Calculated properties

formula	symmetry	theory	remark	result
GaAl7N4As4	R3m	SOGGA11	doubtful: it includes the strain energy of another functional's geometry	formation enthalpy -0.49 eV atom⁻¹
YGaTe3	Cmc21	r²SCAN+rVV10	-	average volume per atom 34.0 Å³ per atom
WVSi4	P4/nmm	PET-OMat-S (machine-learned potential)	-	average volume per atom 13.3 Å³ per atom
BaCo2Sb2	I4/mmm	TM	-	average volume per atom 21.8 Å³ per atom
Ga3AlP3N	Pm	DFT-HSE06	-	mixing energy relative to Ga3AlP4 and Ga3AlN4 in the Pm structure 139.3 meV atom⁻¹
NbRuMo4	Cmm2	DFT-HSE06	-	electronic density of states near the Fermi level (within about 0.2 eV) 0.645 states/eV per atom
Ba3GeO5	P-43m	DFT-HSE06	-	lowest optical-branch frequency at the BZ center (negative for an imaginary mode) 59.96 1/cm
KTaO3	Cmmm	DFT-r2SCAN	-	energy difference ΔE with respect to the Pm-3m phase 39.51 meV atom⁻¹